DFT results

Hf2AgS4 [#227] by mBEEF → density of states within about 0.4 eV of the Fermi energy 0.383 states/eV per atom
Ag2AlGaS4 [#82] by DFT (PBEsol) → calculated E_g 1.39 eV